With r2SCAN+rVV10, we obtain for ZrNCl/Mo0.25W0.75Te2 bilayer (remark: unreliable, as it has next to no gap) an interfacial binding energy (Eb) of 14.11 meV/Å², an interlayer distance of 3.591 Å and an interfacial dipole shift of -0.102 eV. With r2SCAN+rVV10, we obtain for SnSe2 on GeH (remark: unreliable, as it has next to no gap) an interfacial binding energy (Eb) of 8.47 meV/Å², an interlayer distance of 2.706 Å and an interfacial dipole shift of 0.327 eV. Calculations on ZrNCl/MoSi2N4 bilayer with r2SCAN+rVV10 yield an interfacial binding energy (Eb) of 16.61 meV/Å², an interlayer distance of 3.27 Å and an interfacial dipole shift of 0.009 eV. With r2SCAN+rVV10, we obtain for TiNBr/CdI2 bilayer an interfacial binding energy (Eb) of 9.74 meV/Å², an interlayer distance of 3.637 Å and an interfacial dipole shift of 0.003 eV. Calculations on MoS2/MoTe2 bilayer with r2SCAN+rVV10 yield an interfacial binding energy (Eb) of 17.51 meV/Å², an interlayer distance of 3.63 Å and an interfacial dipole shift of 0.105 eV. Calculations on ZrS3/WS2 bilayer with r2SCAN+rVV10 yield an interfacial binding energy (Eb) of 17.49 meV/Å², an interlayer distance of 3.365 Å and an interfacial dipole shift of 0.001 eV. Calculations on GaGeTe on phosphorene with r2SCAN+rVV10 yield an interfacial binding energy (Eb) of 16.02 meV/Å², an interlayer distance of 3.661 Å and an interfacial dipole shift of -0.147 eV. With r2SCAN+rVV10, we obtain for arsenene/BiClTe bilayer an interfacial binding energy (Eb) of 11.81 meV/Å², an interlayer distance of 3.653 Å and an interfacial dipole shift of 0.052 eV.